Calculated properties

Within r²SCAN-D4/SMD//B3LYP-D4 with no outer waters, the aqueous conversion of [Cu(C6H5N3)(H2O)2]⁺ (distorted T-shaped, singlet, ligand bound by 1 ring N, protonated at ring N) to [Cu(C6H5N3)(H2O)3]⁺ (tetrahedral, singlet, ligand bound by 1 ring N, protonated at ring N) (balanced by liquid water; ligand, in any protonation state: benzotriazole) (remark: not checked against measurements) is found to have a standard Gibbs energy change at 25 °C of 3.8 kJ/mol.

Within ωB97M-V/SMD//B3LYP-D4 with no outer waters, [AlCl2(H2O)4]⁺ in aqueous solution (octahedral, singlet) (remark: a structure keeps a stray imaginary mode) is found to have an intrinsic atomic orbital charge on Al of 1.24 e, a mean intrinsic atomic orbital charge per Cl ligand of -0.54 e, a mean intrinsic atomic orbital charge per water ligand of 0.21 e and an intrinsic atomic orbital charge on the most positive H of 0.451 e.